First-principles data

vacant P site near the interface of pseudomorphic In0.5Ga0.5As on InP(001), interface 1, 8.2 Å into InP, 4×In coordination; hybrid DFT (HSE06) (remark: one site in one model; a metastable level; this method missed its lab check; includes rebonding); ε_vert(0→-1) − E_VBM(In0.5Ga0.5As): 1.03 eV; Franck-Condon relaxation energy in charge state -1 after the vertical transition from 0: 0.54 eV; ε_vert(-1→0) − E_VBM(In0.5Ga0.5As): 0.08 eV; Franck-Condon relaxation energy in charge state 0 after the vertical transition from -1: 0.41 eV; ΔQ (0/-1): 14.0 amu^½ Å